Calculated properties

Crystal & Symmetry & System & Method & Remark & Result \\
\hline
beta-Si₃N₄ & P6₃/m, #176 & Siᵢ center, charge -1, spin 1/2, about Cs symmetry, nucleus: Si with 4 N at 1.83 to 1.84 Å and 1 Si at 2.28 Å, 2.28 Å from the atom with the most spin & DD-PBE0 on HSE06 geometries & - & net spin on the atom (in its Voronoi cell) -0.002 electrons \\
diamond cubic Si & Fd-3m & interstitial Ta, charge +2, spin 3/2, about Td symmetry, nucleus: Si with 4 Si at 2.35 to 2.36 Å, 6.1 Å from the atom with the most spin, mean of 24 alike & r²SCAN on HSE06 geometries & sensitive to the k-mesh & net spin on the atom (in its Voronoi cell) 0.010 electrons \\
beta-Ga2O3 & C2/m & vacancy of Ga, charge 0, spin 1/2, on the Ga site with 4 O at a mean 1.84 Å, about C1 symmetry, nucleus: Ga with 6 O at 1.92 to 2.20 Å, 2.2 Å from the atom with the most spin & DD-PBE0 on HSE06 geometries & this charge is never the stable one & net spin on the atom (in its Voronoi cell) -0.001 electrons \\
cubic GaAs & - & Nᵢ center, charge 0, spin 1/2, about C2v symmetry, nucleus: Ga with 4 As at 2.43 to 2.45 Å, 5.8 Å from the atom with the most spin, mean of 4 alike & HSE06 & - & net spin on the atom (in its Voronoi cell) 0.008 electrons; net s spin on the atom (in its PAW sphere) 0.002 electrons; net p spin on the atom (in its PAW sphere) 0.006 electrons \\